* neutral P atom interacting with a neutral Co atom in vacuum, lowest state found, impact parameter b = 0, vs. E_cm: scalar-relativistic r²SCAN (remark: not checked against measurements; r2SCAN's free Co atom has a configuration that isn't the lowest in CCSD(T)) r_min at 1 eV 1.553 Å, r_min at 3 eV 1.475 Å, r_min at 10 eV 1.316 Å, r_min at 30 eV 1.113 Å, r_min at 100 eV 0.876 Å
* neutral Ne atom interacting with a neutral Ca atom in vacuum, lowest state found, impact parameter b = 0, vs. E_cm: scalar-relativistic PBE0 (remark: not checked against measurements) r_min at 1000 eV 0.3901 Å, r_min at 3000 eV 0.2375 Å
* neutral Al atom interacting with a neutral Zn atom in vacuum, lowest state found, impact parameter b = 0, vs. E_cm: scalar-relativistic CCSD(T) (remark: not checked against measurements) r_min at 1 eV 2.019 Å, r_min at 3 eV 1.791 Å, r_min at 10 eV 1.478 Å, r_min at 30 eV 1.168 Å, r_min at 100 eV 0.891 Å, r_min at 300 eV 0.680 Å
* neutral Ca atom interacting with a neutral Fe atom in vacuum, lowest state found, impact parameter b = 0, vs. E_cm: scalar-relativistic MP2 (remark: not checked against measurements) r_min at 100 eV 0.889 Å, r_min at 300 eV 0.691 Å, r_min at 1000 eV 0.4987 Å, r_min at 3000 eV 0.333 Å
* an isolated pair of neutral P and Y atoms, lowest electronic state found, head-on collision, by centre-of-mass energy: scalar-relativistic MP2 (remark: not checked against measurements; less sure, as one determinant describes the pair poorly) r_min at 30 eV 1.314 Å
* neutral Cd atom interacting with a neutral Sn atom in vacuum, lowest state found, impact parameter b = 0, vs. E_cm: scalar-relativistic PBE0 (remark: not checked against measurements) r_min at 1000 eV 0.720 Å, r_min at 3000 eV 0.521 Å
* neutral Xe atom interacting with a neutral Os atom in vacuum, lowest state found, impact parameter b = 0, vs. E_cm: scalar-relativistic CCSD(T) (remark: not checked against measurements) r_min at 300 eV 1.024 Å, r_min at 1000 eV 0.765 Å, r_min at 3000 eV 0.563 Å
* neutral Ti atom interacting with a neutral Hg atom in vacuum, lowest state found, impact parameter b = 0, vs. E_cm: scalar-relativistic Hartree-Fock (remark: not checked against measurements) r_min at 3000 eV 0.4598 Å